wurtzite Al0.75Sc0.25N with Zn on 12.5% of the cation sites and compensating vacancies on 4.17% of the N sites, stress-free, one quasi-random Al30Sc12Zn6N46 cell
functional: r2SCAN+rVV10
(Z*_11 + Z*_22)/2 of N, mean, with axis 3 along c: -2.69 e
mean Born dynamical charge of N along [0001] or [001] (c axis): -2.90 e

wurtzite AlN with 16.7% Mg and 16.7% Si on the cation sublattice, (0001) film, ε_xx = ε_yy = 0%, single SQS cell (Al32Mg8Si8N48)
functional: r2SCAN+rVV10
(Z*_11 + Z*_22)/2 of N, mean, with axis 3 along c: -2.52 e
mean Born dynamical charge of N along [0001] or [001] (c axis): -2.66 e

wurtzite GaN with 16.7% Ca and 8.33% Nb on the cation sublattice, unstressed, disorder represented by a single Ga36Ca8Nb4N48 quasirandom cell
functional: r2SCAN+rVV10
(Z*_11 + Z*_22)/2 of N, mean, with axis 3 along c: -2.74 e
mean Born dynamical charge of N along [0001] or [001] (c axis): -2.85 e

wurtzite Al0.75Sc0.25N with Gd on 2.08% of the cation sites, stress-free, one quasi-random Al35Sc12GdN48 cell
functional: r2SCAN+rVV10
(Z*_11 + Z*_22)/2 of N, mean, with axis 3 along c: -2.72 e
mean Born dynamical charge of N along [0001] or [001] (c axis): -2.88 e

wurtzite GaN with 16.7% Ca and 16.7% Ti on the cation sublattice, (0001) film, ε_xx = ε_yy = -2%, single SQS cell (Ga32Ca8Ti8N48)
functional: r2SCAN+rVV10
(Z*_11 + Z*_22)/2 of N, mean, with axis 3 along c: -2.78 e
mean Born dynamical charge of N along [0001] or [001] (c axis): -2.90 e

wurtzite AlN with Mg on 6.25% of the cation sites and W on 2.08% of the cation sites, stress-free, one quasi-random Al44Mg3WN48 cell
functional: r2SCAN+rVV10
(Z*_11 + Z*_22)/2 of N, mean, with axis 3 along c: -2.52 e
mean Born dynamical charge of N along [0001] or [001] (c axis): -2.70 e

wurtzite AlN with Ca on 8.33% of the cation sites and Si on 8.33% of the cation sites, (0001) film at -2% biaxial strain, one quasi-random Al40Ca4Si4N48 cell
functional: r2SCAN+rVV10
(Z*_11 + Z*_22)/2 of N, mean, with axis 3 along c: -2.56 e
mean Born dynamical charge of N along [0001] or [001] (c axis): -2.70 e

wurtzite GaN with 12.5% Be and 12.5% Sn on the cation sublattice, unstressed, disorder represented by a single Ga36Be6Sn6N48 quasirandom cell
functional: r2SCAN+rVV10
(Z*_11 + Z*_22)/2 of N, mean, with axis 3 along c: -2.62 e
mean Born dynamical charge of N along [0001] or [001] (c axis): -2.77 e